Ca2FeNi3P4 in P-4m2 was studied in BEEF-vdW (remark: not the ground state), where its calculated band gap equals 0.00 eV.
Li4TeO5 in I4/m was studied in HISS, where its calculated band gap equals 5.50 eV.
AuAg8 in I4/mmm (+1.5% biaxial strain in the (001) plane, other dimensions held) was studied in OFR2, where its calculated band gap equals 0.00 eV.
Within rev-vdW-DF2, Cu2Ni3Sn2 in C2/m (at 9 GPa) is found to have a calculated band gap of 0.00 eV.